DFT results

RhIr (No. 12) | r²SCAN | average interband contribution to Im(ε) in the 800–2500 nm range 82
CaPd₄P₃ (No. 123) | r²SCAN | Ca-site Vzz -0.60 ×10²¹ V/m² | EFG asymmetry (Ca) 0.00 | unsigned quadrupole coupling constant (QCC) of Ca 0.590 MHz | Ca NQR frequency ν_NQR (highest line) 0.126 MHz
Li₂PdH₄ (No. 139) | r²SCAN | heat of formation -0.34 eV atom⁻¹
GdAl₂Si₂ (No. 164) | r²SCAN | unsigned quadrupole coupling constant (QCC) of Al 0.822 MHz | Al NQR frequency ν_NQR (highest line) 0.247 MHz | Si-site Vzz -0.64 ×10²¹ V/m² | EFG asymmetry (Si) 0.00
C₂₂H₂₈CoN₂O₁₀ (No. 2) | r2SCAN+rVV10 | effective density of states in the valence band at room temperature 6e+20 per cm³ | valence-band separation Ev1 − Ev2 within the VBM spin channel 0.12 eV | energy distance to the opposite-spin VBM 0.49 eV
CsBi2Cl7 (Cmmm) | r2SCAN+rVV10 | energy above the ground-state hull 47 meV atom⁻¹ | atomization energy per atom 2.97 eV atom⁻¹ | density ρ 4.13 g/cm3 | formation energy with SOC -1.371 eV atom⁻¹
CaLaZn₃ (No. 63) | r²SCAN | interband part of Im ε(ω) at a photon energy of 0.5 eV 91 | interband part of Im ε(ω) at a photon energy of 0.75 eV 57 | interband part of Im ε(ω) at a photon energy of 1 eV 37 | interband part of Im ε(ω) at a photon energy of 1.25 eV 26 | interband part of Im ε(ω) at a photon energy of 1.5 eV 20 | interband part of Im ε(ω) at a photon energy of 2 eV 11
Ta₅Mo₄Fe (No. 123) | r²SCAN | volume per atom 16.2 Å^3/atom
TbWC₂ (No. 62) | r²SCAN | ρλ figure of merit along the worst transport axis 33.0 ×10⁻¹⁶ Ω m²
Zr3Ir4Ge2Si2 (Immm) | r²SCAN | 4d orbital population per Zr atom (occupied states) 3.1 | centroid of the occupied Zr 4d PDOS (EF = 0) -2.79 eV | 5d orbital population per Ir atom (occupied states) 8.1 | centroid of the occupied Ir 5d PDOS (EF = 0) -3.48 eV | 4s orbital population per Ge atom (occupied states) 1.3 | centroid of the occupied Ge 4s PDOS (EF = 0) -9.70 eV
La₂ZrCu (No. 65) | r²SCAN | volume per atom 27.5 Å^3/atom
YRhCu (P-6m2) | r²SCAN | real part of the dielectric function at 633 nm 1.7 | ε2 at 633 nm 26
Sr₇Ca₂Al₃O₁₂F₃ (No. 1) | r2SCAN shifted to the HSE06 gap | photon energy at which the direct absorption coefficient reaches 1 μm⁻¹ 6.48 eV | calculated E_onset − Eg 0.46 eV | photon energy at which the direct absorption coefficient reaches 10 μm⁻¹ 7.18 eV | α_direct at λ = 589 nm 0.00 per μm | limiting efficiency of a 0.5-micrometre-thick solar cell based on the direct absorption spectrum 0.0 %
Rh₃In₂Sn₂ (No. 166) | r²SCAN | hyperbolic bandwidth 0.00 eV | average interband contribution to Im(ε) in the 800–2500 nm range 31
BaCaAsI (No. 160) | r2SCAN+rVV10 shifted to the HSE06 gap | calculated E_onset − Eg 0.19 eV | photon energy at which the direct absorption coefficient reaches 10 μm⁻¹ 2.52 eV | α_direct at λ = 589 nm 0.00 per μm | limiting efficiency of a 0.5-micrometre-thick solar cell based on the direct absorption spectrum 17.0 %
SrCo₂Al₃ (No. 63) | r²SCAN | heat of formation -0.32 eV atom⁻¹